Simulation summary

We ran vdW-DF on HgSiO3 (#12) (remark: doubtful: it includes the strain energy of another functional's geometry) and found that its heat of formation is -1.62 eV/atom.

When wurtzite zinc sulfide is calculated with PBE, the heat of formation is -0.80 eV/atom. Measurements on ZnS (zinc blende, F-43m) find a formation enthalpy of -1.05 eV/atom (298 K).

When Li2TiWO6 (#146) is calculated with MS2 (remark: doubtful: it includes the strain energy of another functional's geometry), the heat of formation is -2.49 eV/atom.

When TiSnNbTe6 (#8) is calculated with PBE (remark: doubtful: it includes the strain energy of another functional's geometry), the heat of formation is -0.38 eV/atom.